Q: What does PBE give for VMoGe4 in No. 11 (-3% uniaxial strain along [100], other dimensions held)?
A: The calculated bandgap energy is 0.00 eV.

Q: What does PBEsol give for Pd5TlSe in P4/mmm (on the lattice of Pd5CaSe)?
A: The calculated bandgap energy is 0.00 eV.